1. Cu₃Ni₆SbSn₂ [P3̄m1]: DFT-PBEsol density of states N(E) averaged over approximately EF ± 0.4 eV 0.542 states/eV per atom
2. LaNiRuGe2 [I-4m2], neutral La-on-Ru antisite, 25-atom cell: vdW-DF2 density of states N(E) averaged over approximately EF ± 0.4 eV 0.569 states/eV per atom
3. Ba₂FeO₆Ti [Fm3̄m], Mo_Ti, 1 of 4 replaced: DFT-r2SCAN density of states N(E) averaged over approximately EF ± 0.4 eV 0.131 states/eV per atom, spin polarization near EF 88.14 %, total magnetization of the cell 18 μ_B, highest spin moment of any atom 3.806 μ_B
4. Al₂Hf₂Pt [P4/mbm]: DFT-HSE06 density of states N(E) averaged over approximately EF ± 0.4 eV 0.253 states/eV per atom